{"formula": "HT-TiPtGe", "sg": "Pnma", "case": "-2.25% biaxial strain in the (001) plane", "xc": "rVV10", "remark": "doubtful: the average over energy may be far from the value at the Fermi level itself, and can even change the other way", "density of states within about 0.4 eV of the Fermi level [states/eV per atom]": 0.472}
{"formula": "NpPt2Ge2", "sg": "I4/mmm", "xc": "MACE-MPA-0 (machine-learned potential)", "remark": "not the ground state", "elastic constant C44 [GPa]": 38.89, "Poisson's ratio (Hill average)": 0.401, "longitudinal speed of sound in a polycrystal [km/s]": 3.333, "transverse speed of sound in a polycrystal [km/s]": 1.358, "elastic Debye temperature [K]": 172.8}